ScIn2Al3Mg3O12 (Cm) by r2SCAN meta-GGA -> formation energy referenced to the R3m phases of InAlMgO4 and ScAlMgO4 10.34 meV atom⁻¹